Er2MgSe4 [Fd-3m], Er on Mg's site
functional: DFT-HSE06
remark: 4f levels left out
(0/+1) defect level above the top of the valence band: 2.15 eV
(0/+1) defect level below the bottom of the conduction band: 0.03 eV

Zn2WO4 [C2/c], interstitial W
functional: DFT-HSE06
(+2/+3) defect level above the top of the valence band: 0.28 eV
(+2/+3) defect level below the bottom of the conduction band: 1.59 eV

B3 BeTe, Li_i center
functional: r2SCAN with HSE06 band edges
(0/+1) defect level above the top of the valence band: 2.62 eV
(0/+1) defect level below the bottom of the conduction band: 0.08 eV

Si2(CN2)N2 [Aea2], Al_Si center
functional: DFT-HSE06
remark: further charges may be stable
(0/+1) defect level above the top of the valence band: 0.07 eV
(0/+1) defect level below the bottom of the conduction band: 5.72 eV
(−1/0) defect level above the top of the valence band: 0.63 eV
(−1/0) defect level below the bottom of the conduction band: 5.16 eV